Simulation summary

InGa2AlO6 (space group #8), at 9 GPa by LDA -> harmonic average of the effective mass of holes over crystal directions 2.626 mₑ
LuTaO4 (space group #119) by GGA-PBE -> harmonic average of the effective mass of holes over crystal directions 2.946 mₑ
MgHfSi2O7 (space group #5), -2.4% (010) biaxial strain by r2SCAN+D3(BJ)-ATM -> harmonic average of the effective mass of holes over crystal directions 2.566 mₑ, ΔE vs. the undeformed cell 10.56 meV per atom, average in-plane stress (tensile positive) -6.252 GPa
vacancy-ordered double perovskite Cs2TeCl6, ε_biax = +2% in the (001) plane, all other strains zero by GLLB-SC (remark: doubtful) -> harmonic average of the effective mass of holes over crystal directions 2.951 mₑ
Cd3SSe2 (space group #146) by r²SCAN -> harmonic average of the effective mass of holes over crystal directions 0.305 mₑ
tetragonal PbTiO3 (space group #99), -0.8% (110) biaxial strain by mBJ -> harmonic average of the effective mass of holes over crystal directions 0.569 mₑ
Y2SiGeO7 (space group #8), ε_[010] = -1%, uniaxial by GGA-PBEsol (remark: doubtful) -> harmonic average of the effective mass of holes over crystal directions 2.701 mₑ
MgZn5O6 (space group Cm), -2.25% biaxial strain in the (001) plane, other dimensions held by GGA-PBEsol -> harmonic average of the effective mass of holes over crystal directions 0.631 mₑ, ΔE vs. the undeformed cell 12.61 meV per atom, average in-plane stress (tensile positive) -7.636 GPa
W3MoO12 (space group I4mm), +1.6% uniaxial strain along [001] by rev-vdW-DF2 (remark: doubtful) -> harmonic average of the effective mass of holes over crystal directions 1.588 mₑ
ilmenite ZnSnO3, +2% (0001) biaxial strain by GGA-PBEsol -> harmonic average of the effective mass of holes over crystal directions 3.155 mₑ, ΔE vs. the undeformed cell 9.448 meV per atom, average in-plane stress (tensile positive) 6.694 GPa
Sn4SSe3 (space group #6), ε_[001] = +1%, uniaxial by rev-vdW-DF2 (remark: doubtful) -> harmonic average of the effective mass of holes over crystal directions 0.372 mₑ
FeGa3 (space group #136) by GGA-PBEsol -> harmonic average of the effective mass of holes over crystal directions 1.265 mₑ
WSe3 (space group #130) by PBE+D3(BJ) -> harmonic average of the effective mass of holes over crystal directions 0.629 mₑ, ΔE (vs. P-421m phase) -153.6 meV per atom
HfZr2O6 (space group #164), at 8 GPa by GLLB-SC -> harmonic average of the effective mass of holes over crystal directions 0.659 mₑ
MgZn5STe5 (space group #156) by GGA-PBEsol -> harmonic average of the effective mass of holes over crystal directions 0.261 mₑ, polycrystalline shear modulus in the Voigt-Reuss-Hill approximation 19.98 GPa, Young's modulus E in the Hill approximation 52.82 GPa, single-crystal elastic constant C11 77.38 GPa, single-crystal elastic constant C12 36.76 GPa
Si5GeN8 (space group Pm), +2% biaxial strain in the (001) plane by GGA-PBE -> harmonic average of the effective mass of holes over crystal directions 1.072 mₑ, average in-plane stress (tensile positive) 8.183 GPa
SnZnO2 (space group #99) by LDA (remark: doubtful) -> harmonic average of the effective mass of holes over crystal directions 1.085 mₑ
MgMnTe2 (space group #8) by AM05 (remark: doubtful) -> harmonic average of the effective mass of holes over crystal directions 0.614 mₑ
CHfSiO6 (space group #1) by GGA-PBEsol -> harmonic average of the effective mass of holes over crystal directions 2.574 mₑ
MgZnSe2 (space group #65) by GGA-PBE -> harmonic average of the effective mass of holes over crystal directions 0.614 mₑ, polycrystalline shear modulus in the Voigt-Reuss-Hill approximation 12.75 GPa, Young's modulus E in the Hill approximation 35.02 GPa, Voigt-Reuss-Hill Poisson ratio ν_VRH 0.374, polycrystalline P-wave velocity 4.037 km/s
Tl2Cd2Cl3I3 (space group #115) by GGA-PBE -> harmonic average of the effective mass of holes over crystal directions 0.524 mₑ
Y3Sc2In3N8 (space group Pm), -1.5% uniaxial strain along [010] by GGA-PBE (remark: doubtful) -> harmonic average of the effective mass of holes over crystal directions 1.603 mₑ
AgYO2 (space group #166) by mBJ -> harmonic average of the effective mass of holes over crystal directions 1.401 mₑ
Mg2ZrO4 (space group #227) by WC -> harmonic average of the effective mass of holes over crystal directions 1.753 mₑ